| compound | symmetry | system | functional | energy relative to the unstrained cell [meV/atom] | mean in-plane stress, positive in tension [GPa] |
|---|---|---|---|---|---|
| α-Ta2C | P-3m1 | +1.6% biaxial strain in the (11-20) plane, other dimensions held | MACE-MPA-0 (machine-learned potential) | 14.52 | 10.00 |
| MgIn2GeN4 | I-42m | ε_biax = -0.5% in the (100) plane | GGA-PBEsol | 0.383 | -0.911 |